{"compound": "LaPdGa3", "space_group": "I4mm", "method": "DFT-PBEsol", "K_0 [GPa]": 93}
{"compound": "ScTiCuGa", "space_group": "#99", "method": "DFT-HSE06", "K_0 [GPa]": 107}